Calculated properties

With r²SCAN+rVV10, we obtain for bis(cyclopentadienyl)dihydridomolybdenum adsorbed on amorphous MoO3 with 4.1 OH/nm² (model of the native oxide on Mo) (lateral cell area: 1.46 nm²) (remark: one patch of a glass that a learned potential made) a nearest-neighbour distance from the molecule's Mo to surface O of 2.14 angstrom and an adsorbate net charge from Bader analysis of 1.64 e. Calculations on MoOF4 adsorbed on a full inhibitor layer of (dimethylamino)trimethylsilane (bound by SiMe3(NMe2) + H* → SiC3H9* + C2H7N; 2.8 per nm²), less one molecule per cell, on a-SiO2 slab with 4.1 surface OH per nm² (lateral cell area: 1.45 nm²) with r²SCAN+rVV10 (remark: one patch of a glass that a learned potential made; the slab has a lower form) yield a nearest-neighbour distance from the molecule's Mo to surface O of 2.41 angstrom, a vertical position of the precursor's Mo atom relative to the topmost non-hydrogen atom of the unperturbed layer, positive above of -0.1 angstrom and an adsorbate net charge from Bader analysis of -0.08 e. Calculations on MoF6 adsorbed on a-Ta2O5 slab with 4.7 surface OH per nm² (lateral cell area: 1.27 nm²) with r²SCAN+rVV10 (remark: includes a surface proton's move; one patch of a glass that a learned potential made; the slab has a lower form) yield a nearest-neighbour distance from the molecule's Mo to surface O of 1.83 angstrom, a nearest-neighbour distance from the molecule's F to surface H of 1.45 angstrom, a maximum relative elongation of the molecule's Mo–F bonds on adsorption of 11 % and an adsorbate net charge from Bader analysis of -0.54 e.